Calculated properties

Compound  Space group  Case  Method  Remark  Result  experiment
NbV₆Mo₂  #12  -  HISS  -  theoretical band gap Eg 0.0 eV  -
CaMgLa2  P4mm  (110) surface, 10.4 Å film  BEEF-vdW  doubtful: it includes the strain energy of another functional's geometry  specific surface energy 0.7 J m-2  -
Co₂Pt₂Ni₃  #160  point defect Cu(Ni) (site 2 of 3), 8.33% Cu  GGA-PBEsol  doubtful: differences from other cells or methods may come from unequal k-meshes, smearings or other settings  net spin magnetic moment per cell 22.8 μ_B  -
Ag9Cu  P4/mmm  (101) surface, 8.5 Å film  BEEF-vdW  -  electron work function 4.4 eV  -
BaPd₂Ga(101̄0) slab  #166  7.6 Å film  r²SCAN  -  specific surface energy 1.0 J m-2  -
AgSn(110) slab  #87  15.0 Å film  HSE  -  density of states within about 0.2 eV of the Fermi energy 0.338 states/eV per atom  -
Tl₂Cu₂GeTe₄(110) slab  #42  16.5 Å film  r²SCAN  -  theoretical band gap Eg 0.6 eV  -
YSc₄AlN₆(100) slab  #12  9.5 Å film  GGA-PBEsol  doubtful: the cell's symmetry or starting geometry may have kept it from a lower structure  specific surface energy 2.7 J m-2  -
Sc₃PtGa₂Al₃  #189  -  HSE12  -  theoretical band gap Eg 0.0 eV  -
Ti₃Nb₂Al₂  #166  point defect Va(Nb)⁰, 28-atom cell  r²SCAN  -  mean outward displacement of first-shell atoms from the defect site -0.065 angstrom; maximum host-atom displacement Δr_max 0.353 angstrom  -
Y3In3Ga2N8  Pm  neutral Ga vacancy (site 2 of 2), 32-atom cell  GGA-PBEsol  -  net spin magnetic moment per cell 1 μ_B; maximum local spin moment 0.552 μ_B  -
Sr₂PdAuIn₄(010) slab  #38  6.8 Å film  r²SCAN  -  density of states within about 0.2 eV of the Fermi energy 0.542 states/eV per atom  -
Mg₂Cd₃Hg₃Se₂Te₆  #1  -  PET-MAD-S 1.6+D3(BJ) (machine-learned potential)  -  heat of formation -0.6 eV/atom  -
MgHgO₂  #166  point defect Ag(Hg), 1 in 13  GGA-PBEsol  doubtful: the moment doesn't fit the electron count, so bands are partly filled on this k-mesh  net spin magnetic moment per cell 0.828 μ_B; maximum local spin moment 0.173 μ_B  -
tetragonal WO₃  #130  point defect Zn(W), 1 in 8  HSE  doubtful: a hybrid seldom loses a moment, so this one has probably kept a false state from its start  theoretical largest energy gap near the Fermi level 1.063 eV; theoretical occupied-unoccupied gap 0.000 eV; net spin magnetic moment per cell 0.000 μ_B; maximum local spin moment 0.511 μ_B  undoped WO3 (P21/c): band gap 2.8 eV (approximate)
CaBe2Ge2-type SrPd₂Sb₂(100) slab  -  6.9 Å film  HSE  -  electron work function 4.1 eV  -
CaAgGe₂  #11  -  HSE  -  density of states within about 0.2 eV of the Fermi energy 0.209 states/eV per atom  -
BeCd₄Se₅  #82  -  GGA-PBEsol  -  directional harmonic mean hole mass ⟨1/mh*⟩⁻¹ 0.218 mₑ; VRH shear modulus G 19.81 GPa; VRH Young's modulus 53.21 GPa; C11 77.60 GPa; C12 42.50 GPa; C13 48.76 GPa  -
MgYCu  #189  point defect Lu(Y), 16.7% Lu  OFR2  -  density of states within about 0.4 eV of the Fermi energy 0.807 states/eV per atom  -
Mg₅BeNiO₈  #71  -  MACE-MPA-0+D3(BJ) (machine-learned potential)  -  Debye temperature from elastic wave velocities 742.4 K  -
Sc₂ZrIn(100) slab  #139  8.8 Å film  vdW-DF-cx  doubtful: it includes the strain energy of another functional's geometry  specific surface energy 1.6 J m-2  -
TlHgInCl6  P312  neutral Cl interstitial, 27-atom cell  mBJ  -  net spin magnetic moment per cell 1 μ_B; maximum local spin moment 0.661 μ_B  -
Zr8C2SO  C2/m  -  MS-B86bl  -  volume 18 A^3/atom  -
YRhPt  #74  point defect Rh(Pt)⁰, 36-atom cell, from the pure elements  HSE  doubtful: it includes the strain energy of another functional's geometry  E_f 0.5 eV  -